Calculated properties

crystal & space group & functional & mean density of states in a window of roughly ±0.4 eV centred on E$_{F}$ [states/eV per atom] \\
\hline
TaMo3S7Se & Cm & HSE06+D3(BJ) & 0.191 \\